Within DD-PBE0 on r²SCAN+rVV10 geometries, perovskite BaZrO3:Zn,Nb (1 Zn_Zr + 2 Nb_Zr per 8 f.u.) (most stable of the configurations tested, unstressed P4/m structure) (remark: not checked against measurements; its symmetry isn't settled) is found to have a calculated band gap of 3.95 eV.

Within B3LYP-D4/C-PCM, the first intermediate in the aqueous cleavage of the Si-Si bond of SiH2F-SiH3 (a cluster model of silicon) by water (helped by H3PO4) (3 further explicit waters, etchant at 1 mol/L, associative path; at this point: adduct) is found to have a Si-Si distance (bond to the leaving group) of 2.452 Å, a Si-O distance (new bond) of 1.731 Å and an angle between the new bond and the bond to the leaving group of 95 degrees.

Within DD-PBE0 on HSE06 geometries, a Ca-on-Ga substitution next to a P-on-N substitution in wurtzite GaN (P6_3mc) (charge 0, spin 1/2, about C3v symmetry, nucleus: Ga with 4 N at 1.96 to 1.97 Å, 3.06 Å from the atom with the most spin) (remark: the isotropic part lacks core polarization) is found to have an isotropic ⁶⁹Ga hyperfine coupling a of -8.24 MHz and an axial ⁶⁹Ga hyperfine coupling b (A∥ = a + 2b) of 0.32 MHz.

Within LAK on r²SCAN geometries, an O atom (bonded to 1 Ga and 2 Zn at 1.84 to 2.03 Å) in amorphous gallium-zinc oxide (1:2 Ga:Zn) (melt-quench model no. 6, without defects) (remark: such values missed their lab check; a learned potential made the glass) is found to have a quadrupole coupling C_Q of ¹⁷O of 3.79 MHz.

An O atom (bonded to 1 In, 2 Ga and 1 Zn; 2.93 Å from the defect) at an O vacancy with one H 2.1 Å away (charge -1; as H on metal; the missing O was bonded to 2 Ga and 1 Zn; the metals nearest to the vacant site are Ga at 1.6 Å, Zn at 1.9 Å, Ga at 1.9 Å, Ga at 2.7 Å and Zn at 3.4 Å) in amorphous InGaZnO_x (In/Ga/Zn molar ratio 2/1/1) was studied in LAK on r²SCAN geometries (remark: such values missed their lab check; a learned potential made the glass; it may ionize in a larger cell; metals trap two of the electrons, and in HSE06 such forms are almost never as stable as charge +1), where its quadrupole coupling C_Q of ¹⁷O equals 1.87 MHz.

Within r²SCAN ΔSCF on r²SCAN+rVV10 geometries, a surface Si atom (bonded to 3 N, and to C of the adsorbate; 0.5 Å above the adsorbate-free surface's top heavy atom; one of 2 alike) beside reacted InMe3 (split into CH3In (on N) and 2 × CH3 (on Si)) on clean (10-10) surface of β-Si3N4 (0.76 nm⁻² coverage) (remark: its lab check passed, but had no case like this; other products may be lower) is found to have a core-level Si 2p3/2 binding energy (from the vacuum level of the adsorbate-free surface, calibrated to one measured line) of 107.44 eV, a core-level Si 2p3/2 binding-energy shift (relative to the substrate's own line) of 0.05 eV, an initial-state part of the Si 2p3/2 shift (relative to the substrate's own line) of -0.10 eV and a final-state (screening) part of the Si 2p3/2 shift (relative to the substrate's own line) of 0.15 eV.

the surface reaction SiH3Cl_ad → SiH3_ad + Cl_ad on Si-terminated NbSi2(10-12) in the presence of 6.5 coadsorbed Br per nm² (simulation cell of 1.53 nm² in the surface plane) was studied in harmonic transition-state theory on r²SCAN+rVV10//rev-vdW-DF2 (remark: the same calculation in rev-vdW-DF2 missed its lab check on clean surfaces' barriers; the surface itself rearranges; only an estimate, as no saddle converged), where its log10 of the forward rate constant in s⁻¹ (200 °C) equals -0.5, its log10 of the forward rate constant in s⁻¹ (300 °C) equals 1.4, its log10 of the forward rate constant in s⁻¹ (400 °C) equals 2.8, its log10 of the backward rate constant in s⁻¹ (300 °C, per site at unit coverages) equals 4.6 and its log10 of the reaction probability per collision from the gas (300 °C, if the layer doesn't block it) equals -11.5.

Within transition-state theory on RPBE with r²SCAN+rVV10's prefactor, Pt_1 on Cu(110) (remark: the same calculation in r2SCAN+rVV10 missed its lab check on barriers) is found to have a rate per path of hopping in the second easiest direction (25 °C) of 1.1e-17 s⁻¹, a rate per path of hopping in the second easiest direction (100 °C) of 8.6e-12 s⁻¹, a rate per path of hopping in the second easiest direction (250 °C) of 4.4e-05 s⁻¹ and a rate per path of hopping in the second easiest direction (400 °C) of 0.23 s⁻¹.

Within r²SCAN+rVV10, the reaction Ge-Se + CH3OH → Ge-OCH3 + H-Se of one molecule with one Ge-Se bond in glassy GeSe (at one 2.41 Å bond picked for a low transition state and for a low product, with the attacked Ge bonded to 1 Se and 3 Ge, and the leaving Se to 2 Ge at an angle of 113° to the bond, with the molecule beside it, before it reacts) (remark: a learned potential made the glass) is found to have a Bader charge of the attacked Ge of 0.29 e, a Bader charge of the leaving Se of -0.62 e, a Bader charge of the molecule's O of -1.20 e and a Bader charge of the transferred H of 0.60 e.

The band of the symmetric N-C stretch of CH3 bonded to N (one mode per cell) at the reacting site before the step SiMe3* → SiMe2* + Me* (earlier: SiMe3(NMe2) dissociates at its bond to NMe2) on pristine Al(111) (lateral cell size 1.1 nm²) was studied in rev-vdW-DF2, where its mean length of the stretching bonds equals 1.478 Å.

The etch step (*O)3SiF + CHF3(g) → (*O)2SiF2 + *OCHF2 (CHF3 breaking the Si-O back bond) on amorphous SiO2 surface with 4.1 fluorine atoms per square nanometer (central Si with r(Si–F) = 1.56 Å and r(Si–O) = 1.61, 1.62, 1.64 Å before reaction, scissile bond 1.64 Å, A_cell = 1.45 nm²) was studied in r²SCAN+rVV10 (remark: this method missed its lab check on barriers; a lower path may exist; one patch of a glass that a learned potential made; one site of one small amorphous model; the surface is metastable, as it has a lower form), where its activation barrier (from the adsorbed state) equals 2.85 eV, its transition-state energy (relative to the separated reactants) equals 2.45 eV, its reverse barrier equals 3.80 eV and its overall barrier (largest rise from any state to a later one) equals 2.85 eV.

antipolar orthorhombic (Pbca) Hf0.5Zr0.5O2 with Er on 6.25% of the cation sites and compensating vacancies on 1.56% of the O sites (clamped to the polar phase's (111) plane at 0% biaxial strain, in its own lowest orientation, one quasi-random Hf15Zr15Er2O63 cell) was studied in r²SCAN+rVV10, where its effective coordination number of Er equals 6.4, its mean bond length of Er equals 2.247 Å, its effective coordination number of Hf equals 6.8, its mean bond length of Hf equals 2.134 Å, its effective coordination number of Zr equals 6.7 and its mean bond length of Zr equals 2.147 Å.

Within LAK on r²SCAN geometries, an O atom (bonded to 3 Ga; 3.64 Å from the defect) at an O vacancy with one H 3.9 Å away (charge -1; as H on metal; the missing O was bonded to 1 In, 2 Ga and 1 Zn; the metals nearest to the vacant site are Zn at 1.5 Å, Ga at 1.8 Å, Ga at 2.1 Å, Zn at 2.6 Å and In at 3.6 Å) in amorphous InGaZnO_x (In/Ga/Zn molar ratio 2/3/1) (remark: such values missed their lab check; a learned potential made the glass; metals trap two of the electrons, and in HSE06 such forms are almost never as stable as charge +1) is found to have a quadrupole coupling C_Q of ¹⁷O of 4.76 MHz.

gaseous Nb(iPr)F4 (name: tetrafluoro(isopropyl)niobium) was studied in ωB97X-D3(BJ), where its Hirshfeld charge on the Nb atom equals 1.02 e, its Hirshfeld charge on the isopropyl ligand equals -0.02 e, its least positive Hirshfeld charge on one F atom equals -0.25 e and its most positive Hirshfeld charge on one F atom equals -0.24 e.

Within HSE06 (partly with r²SCAN force constants) + T-matrix and Boltzmann transport, a Ni-on-In substitution in cubic In2O3 (In site of S6 symmetry, q = -1, 2 unpaired e⁻, no free-carrier scattering) (remark: the same calculation in r2SCAN missed its lab check on dopants that give free carriers; the defect's scattering is probably a little low; leaves out scattering by the defect's spin or reorientation) is found to have a lattice thermal conductivity at 300 K (1e17 defects/cm³) of 12.8 W/(m K), a lattice thermal conductivity at 300 K (1e18 defects/cm³) of 12.8 W/(m K), a lattice thermal conductivity at 300 K (1e19 defects/cm³) of 12.7 W/(m K), a lattice thermal conductivity at 300 K (1e20 defects/cm³) of 12.3 W/(m K) and a lattice thermal conductivity at 300 K (1e21 defects/cm³) of 10.3 W/(m K).

Within GGA-PBEsol, sulfur atoms randomly occupying rhodium lattice sites in cubic Rh (Fm-3m) (c = 2.9/100 per lattice site) (remark: not fully relaxed) is found to have a typical distance from S to the nearest S of 3.95 Å, a typical distance from S to the nearest Rh of 2.30 Å and a typical distance from Rh to the nearest Rh of 2.65 Å.